DFT results

HSE06-D3(BJ)//r²SCAN+rVV10 run on a-MoO₃ surface (4.1 OH nm⁻²) representing the native oxide of molybdenum, tricarbonyl(trimethylenemethane)ruthenium adsorbed on a full inhibitor layer of 3-hexyne (bound by hexyne + H* → C6H11*; 2.7 per nm²), 1.46 nm² supercell (remark: not checked against measurements; one patch of a glass that a learned potential made) finished: energy change on adsorption of the intact molecule (negative if bound) = -0.56 eV
optB88-vdW//r²SCAN+rVV10 run on Si(100)-(2×1), with one H on each dimer atom, tetrakis(dimethylamido)hafnium adsorbed on a full inhibitor layer of butylphosphonic acid (bound by BuPO3H2 + H* → PC4H10O3* + H2; 5.1 per nm²), less one molecule per cell,, 1.18 nm² cell (remark: not checked against measurements) finished: energy change on adsorption of the intact molecule (negative if bound) = -0.97 eV
r²SCAN on r²SCAN+rVV10 geometries run on clean (0001) surface of β-Si₃N₄, F atom (bonded to Si of the surface) of reacted HF (split into F (on Si) and H (on N)), adsorbate coverage of 0.67 per nm² (remark: the surface is metastable, as it has a lower form; other products may be lower) finished: ground-state q_Bader(F) = -0.84 e, final-state partial charge on F from Bader analysis, including the charge of the core hole = -0.02 e, Bader electrons gained by the adsorbate upon core-hole creation (overestimates the charge transfer) = 0.18
ωB97X-D3(BJ) run on gaseous WFCl2, name: dichlorofluorotungsten finished: zero-point vibrational energy = 0.115 eV
r²SCAN+rVV10 run on H₂Se on fluorinated monoclinic HfO₂(1̄11) with 18.3 F/nm², undissociated, 0.76 molecules/nm² (remark: the surface is metastable, as it has a lower form; a bond of the surface opens) finished: net charge of the adsorbed species by Bader partitioning = 0.15 e, adsorbate-induced shift of the vacuum level = -0.30 eV
r²SCAN+rVV10//rev-vdW-DF2 run on Langmuir–Hinshelwood step cyclo[C(CHCH₂)CHCHCHCHCH](a) + O(a) → cyclo[C(CHCH)CHCHCHCHCH](a) + OH(a) over Mo(321) (remark: the same calculation in rev-vdW-DF2 missed its lab check) finished: energy barrier measured from the isolated adsorbed reactants = 1.48 eV
HSE06 on r²SCAN geometries run on amorphous In-Ga-Zn oxide (In:Ga:Zn = 2:1:1), In atom (bonded to 6 O; to 5 O without the defect; 2.76 Å from the defect) at interstitial H (charge -1; as a hydroxyl; nearest metals In at 2.8 Å, In at 2.8 Å, In at 2.9 Å, In at 3.0 Å and In at 3.1 Å) (remark: such values missed their lab check, which had only other elements; a learned potential made the glass; it may ionize in a larger cell; metals trap two of the electrons, and in HSE06 such forms are almost never as stable as charge +1; includes a lasting rearrangement of the glass) finished: C_Q(¹¹⁵In) = -342 MHz
B3LYP-D4/C-PCM with 12 explicit outer waters run on aqueous [Ru(OH)₂(H₂O)₄] complex, S = 0 state in an octahedral environment finished: average ruthenium–hydroxide bond distance = 2.124 Å, mean Ru–O(water) bond distance = 2.184 Å, average number of hydrogen bonds donated to outer-sphere water molecules = 9.7, average hydrogen-bond number ⟨NHB⟩ (donor: outer waters, acceptor: solute) = 6.7
r²SCAN-D4//ωB97X-D3(BJ) run on gas-phase dissociative ionization e⁻ + MoCp2Br → MoCpBr⁺ + Cp + 2 e⁻ (remark: not checked against measurements) finished: 0 K thermochemical limit for the reaction = 9.91 eV
PBE0-D3(BJ)//ωB97X-D3(BJ) run on gas-phase ion-pair formation e⁻ + Ir(EtCp) → Ir⁻ + EtCp⁺ + e⁻ (remark: not checked against measurements; a ground state's spin is unsure) finished: 0 K thermochemical limit for the reaction = 9.33 eV
r²SCAN+rVV10 run on wurtzite ZnO with 25% Be on the cation sublattice, film orientation (0001), -2% biaxial strain, Zn₃₆Be₁₂O₄₈ simulation cell, one quasi-random structure (remark: not checked against measurements) finished: unit-cell dimension a = 3.027 Å, lattice constant c = 5.067 Å
ωB97M-V//ωB97X-D3(BJ) run on gas-phase ion-pair formation e⁻ + SiF3(acac) → SiF3⁻ + acac⁺ (rearranged) + e⁻, acac: acetylacetonato (remark: not checked against measurements) finished: 0 K thermochemical limit for the reaction = 10.57 eV
ωB97M-V//ωB97X-D3(BJ) run on the gas-phase dissociative electron attachment e⁻ + In(OH) → In⁻ + OH (remark: not checked against measurements; an atom's spin-orbit lowering may be too small) finished: 0 K thermochemical limit for the reaction = 3.76 eV
r²SCAN molecular dynamics run on bare Cu(111), one impact of a neutral 35 eV Ar atom, incident along the normal, aimed at a point 0.1 Å from the highest Cu atom, on a line that passes 0.10 Å from Cu at the top and 1.36 Å from Cu 2.1 Å below the top, slab at 0 K, at the moment of the greatest force on the projectile (remark: one trajectory, not a mean) finished: force acting on the projectile = 96.6 eV/Å, rNN(projectile–Cu) = 1.31 Å, instantaneous penetration depth of the projectile from the topmost host atom (negative above it) = -1.19 Å, kinetic energy of the projectile = 4.93 eV
r²SCAN+rVV10 run on MeOH adsorbed on bare C54-TiSi2(001), undissociated, 0.64 molecules/nm² (remark: not checked against measurements; the thin slab distorts; the surface is metastable, as it has a lower form) finished: adsorption energy E_ads (negative = exothermic) = -1.18 eV
transition-state theory on rev-vdW-DF2//r²SCAN+rVV10 run on clean Ru(0001) surface, reaction Hf(NMe2)4 → Hf(NMe2)3* + NMe2* (Hf(NMe2)4 = tetrakis(dimethylamido)hafnium) at a full inhibitor layer of iodoethane (bound by EtI → C2H4* + I* + ½ H2; 2.5 per nm²), 1.57 nm² surface unit cell, gas-phase pressure of 10 Pa (remark: not checked against measurements; from a constrained structure, not a true saddle; the inhibitors move aside, over an unknown barrier; the product can fall back, so it assumes a further step that takes 1 s; with estimated vibrations) finished: log₁₀ of the net reaction rate per surface site (s⁻¹) at 150 °C, side reactions ignored = -23.0, log₁₀ of the net reaction rate per surface site (s⁻¹) at 250 °C, side reactions ignored = -22.4, log₁₀ of the net reaction rate per surface site (s⁻¹) at 350 °C, side reactions ignored = -22.0